First-principles data

formula	symmetry	case	functional	remark	result
SnIn4Ag3	P3m1	Pb_In (next to 3 Ag and 9 In), 1 of 16 replaced	TASK	doubtful	average DOS within approximately ±0.4 eV of the Fermi level 0.334 states/eV per atom
HfTi4C2N3	R3m	-	SOGGA	-	average DOS within approximately ±0.4 eV of the Fermi level 0.334 states/eV per atom
Cu10ZrSc	Pmmm	v_Cu⁰ (site 1 of 5), 24-atom simulation cell	HSE06	-	average DOS within approximately ±0.4 eV of the Fermi level 0.465 states/eV per atom
Ti3HfC2Si2	Pm	v_Ti⁰ (site 3 of 3), 32-atom simulation cell	rev-vdW-DF2	-	average DOS within approximately ±0.4 eV of the Fermi level 0.445 states/eV per atom
Ag5Au7	C2/m	Pd_Ag (next to 5 Ag and 7 Au), 1 of 15 replaced	HSE06	-	average DOS within approximately ±0.4 eV of the Fermi level 0.222 states/eV per atom
PdPt4CrP	P4/mmm	v_Pd⁰, 28-atom simulation cell	r²SCAN	-	average DOS within approximately ±0.4 eV of the Fermi level 0.631 states/eV per atom; spin polarization around the Fermi energy 63.94 %; cell spin magnetic moment 13.7 μB; maximum local spin moment 3.393 μB
Os2LaB2	Fddd	C_B, 1 of 12 replaced	SCAN+rVV10	-	average DOS within approximately ±0.4 eV of the Fermi level 0.365 states/eV per atom
Al8Cu2Ni3Rh3	P4/mmm	Rh_Al⁰ (14-fold site), 32-atom simulation cell	HSE06	-	average DOS within approximately ±0.4 eV of the Fermi level 0.310 states/eV per atom
TiNi3Y2Ge4	C222	-	r²SCAN	-	average DOS within approximately ±0.4 eV of the Fermi level 0.458 states/eV per atom
alpha-CTa2	-	B_i⁰, 27-atom simulation cell	r²SCAN	-	average DOS within approximately ±0.4 eV of the Fermi level 0.260 states/eV per atom
In5Ti2	P4/mbm	Zr_Ti, 1 of 8 replaced	PBEsol	-	average DOS within approximately ±0.4 eV of the Fermi level 0.658 states/eV per atom
Ir7Al	Fm-3m	-	r2SCAN+SOC	-	average DOS within approximately ±0.4 eV of the Fermi level 0.781 states/eV per atom
CsCl-type rhodium aluminide	-	Ge_Rh, 1 of 32 replaced	r²SCAN	-	average DOS within approximately ±0.4 eV of the Fermi level 0.309 states/eV per atom
Al4Ni3Co	Pmmm	Ag_Ni (site 1 of 2), 16.7% Ag doping	r²SCAN	-	average DOS within approximately ±0.4 eV of the Fermi level 0.406 states/eV per atom; spin polarization around the Fermi energy -10.54 %; cell spin magnetic moment 1.618 μB; maximum local spin moment 0.943 μB
rock-salt HfC	Fm-3m	Pd substituting for Hf, 12.5% Pd	PBEsol	-	average DOS within approximately ±0.4 eV of the Fermi level 0.162 states/eV per atom
Ru8GeSi7	P4/mmm	-	optB88-vdW	-	average DOS within approximately ±0.4 eV of the Fermi level 0.176 states/eV per atom
In4PdSr	P21/m	Ag_Pd, 1 of 4 replaced	SOGGA	-	average DOS within approximately ±0.4 eV of the Fermi level 0.384 states/eV per atom
SnCuAu2	R3m	Zn_Au (11-fold site), 3.85% Zn doping	r²SCAN	doubtful	average DOS within approximately ±0.4 eV of the Fermi level 0.280 states/eV per atom
Nb11Hf	C2/m	v_Nb⁰ (site 5 of 5), 36-atom simulation cell	PBEsol	-	average DOS within approximately ±0.4 eV of the Fermi level 1.365 states/eV per atom
pyrite-type palladium difluoride	-	Al_Pd, 1 of 8 replaced	r²SCAN	-	average DOS within approximately ±0.4 eV of the Fermi level 0.745 states/eV per atom
NiScGe	Pnma	-	r²SCAN	-	average DOS within approximately ±0.4 eV of the Fermi level 0.463 states/eV per atom
Ni5Fe3Mn2	P2/m	v_Mn⁰, 30-atom simulation cell	PBEsol	doubtful: the cells may be in different spin or electronic states, so their differences needn't come from the stated change	average DOS within approximately ±0.4 eV of the Fermi level 1.008 states/eV per atom
HfZrMoN3	P-6m2	Ti substituting for Zr (site 1 of 2), 1 in 8	HSE06	-	average DOS within approximately ±0.4 eV of the Fermi level 0.416 states/eV per atom
PdIrCa6Sr2	Fm-3m	Pd_i⁰, 30-atom simulation cell	WC	-	average DOS within approximately ±0.4 eV of the Fermi level 0.691 states/eV per atom
In4AsSb3	P3m1	-	PBEsol	-	average DOS within approximately ±0.4 eV of the Fermi level 0.062 states/eV per atom
SnAl15Ag16	R3m	-	r2SCAN+D3(BJ)	doubtful	average DOS within approximately ±0.4 eV of the Fermi level 0.258 states/eV per atom
ScLaMg6	P4/mmm	W_Sc, 1 of 4 replaced	PBEsol	-	average DOS within approximately ±0.4 eV of the Fermi level 0.632 states/eV per atom
TiZr3SeTe7	P3m1	Se_Te⁰ (site 7 of 7), 36-atom simulation cell	MS-PBEl	-	average DOS within approximately ±0.4 eV of the Fermi level 0.392 states/eV per atom
Mn5Si3-type Y5Si3	-	-	HSE06	-	average DOS within approximately ±0.4 eV of the Fermi level 0.435 states/eV per atom
La5Pd2Al	Fmmm	-	HSE06	-	average DOS within approximately ±0.4 eV of the Fermi level 0.863 states/eV per atom
D022 Pd3Ta	I4/mmm	Cd_Ta, 1 of 9 replaced	r²SCAN	-	average DOS within approximately ±0.4 eV of the Fermi level 0.397 states/eV per atom
Heusler Co2FeGe	-	Mo_Ge, 1 of 8 replaced	r²SCAN	-	average DOS within approximately ±0.4 eV of the Fermi level 0.386 states/eV per atom; spin polarization around the Fermi energy 18.41 %; cell spin magnetic moment 49.87 μB; maximum local spin moment 3.178 μB